Computed values

Formula	System	Functional	Mean O–Si distance (defect O to 3 Si neighbours) [Å]	2nd smallest bond length r(Si–O) at the defect centre [Å]	net spin magnetic moment [Bohr magnetons]
4H-SiC	Si_C-Oᵢ associate, 4H polytype, +2 charge state, C1 symmetry	r²SCAN	1.725	1.724	0